First-principles data

slab model of the monoclinic ZrO$_2$ (110) surface (P21/c, free-standing, 8 cation layers), double-sided H$_2$O adsorption, 3 per side per 39 Å² cell by r2SCAN+rVV10 (remark: not checked against measurements) -> mean cation–OH bond distance for 3-fold coordinated OH at the surface 2.29 Å, average q$_{Bader}$ of surface OH bound to 3 cations -0.70 e, ⟨d$_M$–H$_2$O⟩ for 1-coordinate surface H$_2$O 2.22 Å, average Bader charge on surface H$_2$O species coordinated to 1 metal atom -0.02 e
a free-standing (112) film of 8 cation layers cut from tetragonal (P42/nmc) HfO2, indexed on a 3.6 × 3.6 × 5.2 Å cell, with 3 H2O taken up on each face per 36 Å² cell by r2SCAN+rVV10 (remark: not checked against measurements; it may have no barrier to the lower form; only metastable) -> mean cation–OH bond distance for 3-fold coordinated OH at the surface 2.32 Å, average q$_{Bader}$ of surface OH bound to 3 cations -0.70 e, mean net charge (Bader) on surface H$_2$O with no bonded cation neighbours -0.01 e